DFT results

crystal & system & functional & remark & result \\
\hline
an adlayer of NH3 on Ru(10-15) & 1.35 nm² cell & RPBE//rev-vdW-DF2 & the program warned about an electronic state & mean energy of adsorption per adsorbed species at 7.4 nm⁻² (more negative = stronger binding, zero = unbound) -0.24 eV \\
adlayer of iPr-dad on Co/Si-terminated CoSi2(110) & 1.62 nm² cell, iPr-dad: 1,4-diisopropyl-1,4-diazabutadiene & RPBE//rev-vdW-DF2 & not checked against measurements & mean energy of adsorption per adsorbed species at 0.6 nm⁻² (more negative = stronger binding, zero = unbound) -0.35 eV; mean energy of adsorption per adsorbed species at 1.2 nm⁻² (more negative = stronger binding, zero = unbound) -0.41 eV; mean energy of adsorption per adsorbed species at 1.9 nm⁻² (more negative = stronger binding, zero = unbound) 0.20 eV; mean energy of adsorption per adsorbed species at 2.5 nm⁻² (more negative = stronger binding, zero = unbound) 1.65 eV \\
C$_6$H$_6$/Mo(321) & in-plane cell area 1.11 nm² & optB88-vdW//rev-vdW-DF2 & not checked against measurements & mean energy of adsorption per adsorbed species at 0.9 nm⁻² (more negative = stronger binding, zero = unbound) -2.26 eV; mean energy of adsorption per adsorbed species at 1.8 nm⁻² (more negative = stronger binding, zero = unbound) -2.25 eV; mean energy of adsorption per adsorbed species at 2.7 nm⁻² (more negative = stronger binding, zero = unbound) -1.82 eV; mean energy of adsorption per adsorbed species at 3.6 nm⁻² (more negative = stronger binding, zero = unbound) -1.27 eV \\